Calculated properties

With DFT (r2SCAN), we obtain for tetragonal ZnSnAsP [P-4, tetragonal] (superlattice, 2/2 stacking) an enthalpy of formation of -0.26 eV atom⁻¹.

With optB86b-vdW, we obtain for orthorhombic HfScNb2 [Cmm2, orthorhombic] (remark: doubtful: it includes the strain energy of another functional's geometry) an enthalpy of formation of 0.12 eV atom⁻¹.

With DFT (r2SCAN), we obtain for hexagonal SrAuBi [P63mc, hexagonal] an enthalpy of formation of -0.85 eV atom⁻¹.

With SG4, we obtain for monoclinic ScInTeSe [Pm, monoclinic] (superlattice, 1/1 stacking) an enthalpy of formation of -0.97 eV atom⁻¹.

With PET-OMat-S (machine-learned potential), we obtain for tetragonal WMoRuRh [P4mm, tetragonal] (superlattice, 1/1 stacking) an enthalpy of formation of -0.06 eV atom⁻¹.

Calculations on trigonal TaNbPt2Se6Te2 [P3m1, trigonal] (superlattice, 1/1 stacking) with HSE06+D3(BJ) (remark: doubtful: it includes the strain energy of another functional's geometry) yield an enthalpy of formation of -0.52 eV atom⁻¹.

With hybrid DFT (HSE06), we obtain for trigonal Ca2MgBeSb2H2 [P3m1, trigonal] (superlattice, 1/1 stacking) an enthalpy of formation of -0.59 eV atom⁻¹.

Calculations on orthorhombic BaCaCuZn4Ge3 [Pmm2, orthorhombic] (superlattice, 1/1 stacking) with DFT (r2SCAN) yield an enthalpy of formation of -0.35 eV atom⁻¹.

Calculations on tetragonal VMn2 [I4/mmm, tetragonal] with PET-OMat-S (machine-learned potential) yield an enthalpy of formation of -0.13 eV atom⁻¹.

With AM05, we obtain for HfZrAl3 [Cc] (2 + 2 superlattice) (remark: doubtful: it includes the strain energy of another functional's geometry) an enthalpy of formation of -0.48 eV atom⁻¹.

With PET-OMat-S (machine-learned potential), we obtain for monoclinic SrCaPd2Ga [P2, monoclinic] (superlattice, 2/2 stacking) an enthalpy of formation of -0.72 eV atom⁻¹.

Calculations on hexagonal MoAl5 [P6322, hexagonal] with PET-OMat-S (machine-learned potential) yield an enthalpy of formation of -0.24 eV atom⁻¹.

Calculations on tetragonal TaSbRh6 [P4/mmm, tetragonal] (superlattice, 2/2 stacking) with DFT (r2SCAN) yield an enthalpy of formation of -0.47 eV atom⁻¹.

With DFT-LDA, we obtain for IrSeF [P3m1] (remark: doubtful: it includes the strain energy of another functional's geometry) an enthalpy of formation of -0.74 eV atom⁻¹.

With PET-MAD-S 1.6 (machine-learned potential), we obtain for ZrHfSi2 [Pmn21] an enthalpy of formation of -0.93 eV atom⁻¹.

With PET-MAD-S 1.6 (machine-learned potential), we obtain for orthorhombic BaLiAs [Cmcm, orthorhombic] an enthalpy of formation of -1.00 eV atom⁻¹.

Calculations on monoclinic Ti6GeSb [C2/m, monoclinic] (superlattice, 2/2 stacking) with DFT (r2SCAN) yield an enthalpy of formation of -0.42 eV atom⁻¹.

With DFT (PBEsol), we obtain for tetragonal HfInN2 [P4/mmm, tetragonal] (superlattice, 1/1 stacking) an enthalpy of formation of -0.66 eV atom⁻¹.

Calculations on Ta2Ti2WRu3 [P4mm] (2 + 2 superlattice) with DFT (PBEsol) yield an enthalpy of formation of -0.44 eV atom⁻¹.

Calculations on tetragonal NbAl [P4/mmm, tetragonal] with BEEF-vdW yield an enthalpy of formation of -0.30 eV atom⁻¹.

With OFR2, we obtain for tetragonal HfMn2As2 [I4/mmm, tetragonal] (remark: doubtful: it includes the strain energy of another functional's geometry) an enthalpy of formation of -0.26 eV atom⁻¹.

Calculations on 3R-copper(I) aluminate with DFT-LDA yield an enthalpy of formation of -2.37 eV atom⁻¹.

Calculations on LaGaTe2 [Pmn21] with MACE-MPA-0 (machine-learned potential) yield an enthalpy of formation of -1.11 eV atom⁻¹.

Calculations on AgInSe2 [R-3m] with DFT (PBEsol) yield an enthalpy of formation of -0.33 eV atom⁻¹. In the lab, AgInSe2 (I-42d) shows a formation enthalpy of -241.8 kJ/mol.

Calculations on orthorhombic NbNiPd [Pmmm, orthorhombic] (superlattice, 1/1 stacking) with DFT-LDA yield an enthalpy of formation of -0.34 eV atom⁻¹.

Calculations on Cs2AuCuTeSe [Cm] (1 + 1 superlattice) with PET-OMat-S+D3(BJ) (machine-learned potential) yield an enthalpy of formation of -0.62 eV atom⁻¹.

Calculations on tetragonal ZrGaSn2 [I4/mmm, tetragonal] with DFT (PBEsol) yield an enthalpy of formation of -0.31 eV atom⁻¹.

Calculations on SrCaVO3 [P2/m] (1 + 1 superlattice) with DFT (PBEsol) (remark: not the ground state) yield an enthalpy of formation of -2.41 eV atom⁻¹.

Calculations on orthorhombic PdAg2Se [Cmcm, orthorhombic] with DFT (r2SCAN) yield an enthalpy of formation of -0.16 eV atom⁻¹.

With SevenNet-0 (machine-learned potential), we obtain for tetragonal HfPtCo2Ni2 [P-4m2, tetragonal] (superlattice, 4/4 stacking) an enthalpy of formation of -0.48 eV atom⁻¹.

Calculations on tetragonal CsRbAg2Cd2Se4 [P-4m2, tetragonal] (superlattice, 1/1 stacking) with DFT-LDA (remark: doubtful: it includes the strain energy of another functional's geometry) yield an enthalpy of formation of -0.63 eV atom⁻¹.

With DFT (r2SCAN), we obtain for Hf2V4AsP [C2/m] (2 + 2 superlattice) an enthalpy of formation of -0.72 eV atom⁻¹.